Compound & System & Theory & Remark & Result \\
\hline
Ga vacancy near the Al$_{2}$O$_{3}$/In$_{0.5}$Ga$_{0.5}$As(110) interface & 9.1 Å deep in In$_{0.5}$Ga$_{0.5}$As at the lower interface 2, In$_{0.5}$Ga$_{0.5}$As(110)/Al$_{2}$O$_{3}$, 4 As neighbours & HISS & one site in one model; a metastable level in HSE06; the same calculation in HSE06 missed its lab check & E$_{t}$ − E$_{v}$ (-1/-2), In$_{0.5}$Ga$_{0.5}$As 0.36 eV; E$_{t}$ − E$_{v}$ (-2/-3), In$_{0.5}$Ga$_{0.5}$As 0.61 eV \\
an As vacancy near the interface of pseudomorphic In0.5Ga0.5As on InP(001) & 0.8 Å into the In0.5Ga0.5As from interface 1, at a site bonded to 1 Ga + 3 In & TASK & one site in one model; a metastable level in HSE06; the same calculation in HSE06 missed its lab check & E$_{t}$ − E$_{v}$ (+1/0), In$_{0.5}$Ga$_{0.5}$As 0.52 eV; E$_{t}$ − E$_{v}$ (0/-1), In$_{0.5}$Ga$_{0.5}$As 0.49 eV \\
V_As near the In$_{0.5}$Al$_{0.5}$As/In$_{0.5}$Ga$_{0.5}$As(001) interface, with the In$_{0.5}$Al$_{0.5}$As pseudomorphic & in the In$_{0.5}$Ga$_{0.5}$As, 3.7 Å away from interface 1, site bonded to 2 gallium and 2 indium atoms & HISS & one site in one model; one charge is only metastable; not converged with the cell's size; the same calculation in HSE06 missed its lab check & E$_{t}$ − E$_{v}$ (+1/-1), In$_{0.5}$Ga$_{0.5}$As 0.98 eV; E$_{t}$ − E$_{v}$ (0/-1), In$_{0.5}$Ga$_{0.5}$As 0.97 eV; E$_{t}$ − E$_{v}$ (-1/-2), In$_{0.5}$Ga$_{0.5}$As 1.43 eV \\